MACE-MPA-0 (machine-learned potential) gives the point defect Vac_Si^0 (6-fold site) in Ge1 N8 Si5 (space group R-3m) (28-site supercell, all Δμ = 0 relative to the elemental phases) a ΔEf of 8.4 eV.
HSEsol predicts that Co1 Ge4 Ru7 Si4 (space group P1) (close dopant pair) has a calculated occupied-unoccupied gap of 0.000 eV, a total spin magnetic moment of the cell of 2 μB and a maximum atom-resolved spin moment of 1.527 μB.
DFT-LDA gives the point defect Vac_Bi^0 in R-phase BiFeO3 (simulation box of 30 atoms) a total spin magnetic moment of the cell of 1 μB and a maximum atom-resolved spin moment of 3.834 μB.
GGA-PBEsol predicts that cubic SrF2 (space group Fm-3m) has an enthalpy of formation of -4.1 eV/atom. As measured, it has a formation enthalpy of -1214.6 kJ/mol (298 K).
r²SCAN predicts that Nb1 P2 Ta1(0 1 0) (space group Imm2) (slab thickness = 8.4 Å) has a mean distance to the closest neighbouring atom of 2.460 angstrom, a distance between the top and bottom atomic planes of the slab of 6.695 angstrom and a minimum distance between any two atoms of 2.359 angstrom.
PBE+D3(BJ) gives C substituting for N in willemite-II Si3N4 (space group I-43d) (1 in 16) a total spin magnetic moment of the cell of 1 μB and a maximum atom-resolved spin moment of 0.631 μB.
PET-OMat-S (machine-learned potential) gives the point defect W_Ti^0 in Ti1 W7 (space group P2/m) (Ti-rich case, periodic cell with 32 atoms) a ΔEf of 0.2 eV.
MACE-MPA-0 (machine-learned potential) gives N5 Ni2 Sc1 V2 (space group Cmmm) a frequency of the highest optical mode at Γ in the computed cell of 821.0 cm⁻¹.
GGA-PBEsol gives the point defect Hf_Ti in Heusler TiRu2Al (space group Fm-3m) (1 out of 8) (remark: doubtful) a DOS within ~0.4 eV of EF of 0.729 states/eV per atom.
DFT-LDA predicts that a thin film exposing the (010) face of Pt1 Si2 Ti1 (roughly 13 angstroms thick, using the ordered phase's crystallographic axes, outermost platinum atoms replaced by iridium) has a work function Φ of 5.0 eV.
PBE+D3 predicts that a sheet of Sb2S3 (space group R-3m) (2 layers) has a CBM depth below vacuum of 4.9 eV.
DFT-LDA predicts that a (001) film of MnB (about 8 Å thick) has a DOS within ~0.2 eV of EF of 0.748 states/eV per atom, a degree of spin polarisation around EF of 31.17 % and a maximum atom-resolved spin moment of 2.173 μB.